Computed values

[MACE-MPA-0 (machine-learned potential)] AlGa3In2Sb6 [P1, No. 1]: lowest optical phonon at the zone centre (negative if imaginary) = 42.11 cm⁻¹
[DFT-PBEsol] Ba4SrAu2S7O [Cm], +3% biaxial strain in the (100) plane, other dimensions held: lowest optical phonon at the zone centre (negative if imaginary) = 39.94 cm⁻¹
[DFT (r2SCAN)] ordered Cs1.5K0.5Te [P-4m2, No. 115]: lowest optical phonon at the zone centre (negative if imaginary) = 34.43 cm⁻¹
[DFT (r2SCAN)] Au3BiSb2Sn6 [C2/m, No. 12], -1.5% [001] uniaxial strain: lowest optical phonon at the zone centre (negative if imaginary) = 41.31 cm⁻¹
[DFT-PBEsol] Au2CaGa2Sc [P-3m1, No. 164], at 4 GPa: lowest optical phonon at the zone centre (negative if imaginary) = 73.02 cm⁻¹
[DFT-PBEsol] CdHgTe4Zn2 [P3m1, No. 156]: lowest optical phonon at the zone centre (negative if imaginary) = 19.90 cm⁻¹, mean lattice thermal conductivity at 300 K = 2.032 W/(m K), lattice thermal conductivity across the c axis at 300 K = 2.387 W/(m K), mean lattice thermal conductivity at 300 K with a single isotope of each element = 2.061 W/(m K)
[hybrid DFT (HSE06)] AgIn4Pd2Sr [Immm, No. 71]: lowest optical phonon at the zone centre (negative if imaginary) = 45.73 cm⁻¹
[DFT (r2SCAN)] Bi2GeO5 [Cmc21, No. 36], (001)-plane biaxial strain: +3%, cell clamped out of plane: lowest optical phonon at the zone centre (negative if imaginary) = 38.14 cm⁻¹, mean electronic relative permittivity = 4.690, long-wavelength refractive index (mean over directions) = 2.166
[PET-MAD-S 1.6+D3(BJ) (machine-learned potential)] CdMgO4Zn2 [I-42m, No. 121]: lowest optical phonon at the zone centre (negative if imaginary) = 115.9 cm⁻¹, mean lattice thermal conductivity at 300 K = 16.22 W/(m K), lattice thermal conductivity across the c axis at 300 K = 17.43 W/(m K), lattice thermal conductivity along the c axis at 300 K = 13.79 W/(m K), mean lattice thermal conductivity at 300 K with a single isotope of each element = 17.09 W/(m K)
[DFT (r2SCAN)] AuIrV4 [P4/mmm, No. 123]: lowest optical phonon at the zone centre (negative if imaginary) = 55.19 cm⁻¹
[MACE-MPA-0 (machine-learned potential)] B2MgRh2 [I4/mmm, No. 139]: lowest optical phonon at the zone centre (negative if imaginary) = 133.4 cm⁻¹
[HSE06+D3] HgF (mercurous fluoride) [I4/mmm, No. 139]: lowest optical phonon at the zone centre (negative if imaginary) = 36.33 cm⁻¹